Computed values

We ran LDA on ZnBi2SnO6 in R3 (+0.5% [11-20] uniaxial strain) and found that its calculated bandgap energy is 2.95 eV. When Hg3S2Se in P-3m1 (in the Pb3S2Se lattice) is calculated with PBE, the electronic density of states near the Fermi level (within about 0.2 eV) is 0.506 states/eV per atom. When TaNbW2 in F-43m (at 12 GPa) is calculated with r2SCAN, the volume per atom is 16.1 Å³/atom. We ran PBE on Ga2AlPAs2 in P3m1 (-2.4% [0001] uniaxial strain) (remark: without LO-TO splitting) and found that its highest phonon wavenumber at q = 0 (without LO–TO splitting) is 431 cm⁻¹.